DFT results

At the DD-r2SCAN level, a vacancy of Al next to a vacancy of O in θ-Al2O3 [C2/m] (in its lowest form at each charge) (remark: the supercell may bias an open shell's anisotropy; not checked against measurements) shows a gradient of formation energy against tensile biaxial strain, (001) plane, charge +1, p-type limit (EF at VBM) of 70 meV/% and a dE_f/dε (uniaxial stress ∥ [100], tensile ε > 0, q = +1, EF = E_VBM) of -2 meV/%.